First-principles data

According to rVV10, W₃ReSSe₇ in P1 (remark: doubtful: the cell's symmetry or starting geometry may have kept it from a lower structure) has an average DOS within approximately ±0.4 eV of the Fermi level of 0.218 states/eV per atom.
At the HSE06 level, a scandium-on-zirconium substitution (ScZr) (site 1 of 2) in Zr₃Ir₂NiZn₂Ga in Cm (1 in 9) shows an average DOS within approximately ±0.4 eV of the Fermi level of 0.505 states/eV per atom.
At the HSE06 level, Mg8Au2Cu4AlGa in P2/m shows an average DOS within approximately ±0.4 eV of the Fermi level of 0.252 states/eV per atom.
At the HSE06 level, an iron-on-niobium substitution (FeNb) (5-fold site) in γ-Nb₄N₃ in I4/mmm (1 in 20) shows an average DOS within approximately ±0.4 eV of the Fermi level of 0.305 states/eV per atom, a degree of spin polarisation around EF of 1.00 %, a cell spin magnetic moment of 3.529 μB and a largest on-site spin moment of 3.407 μB.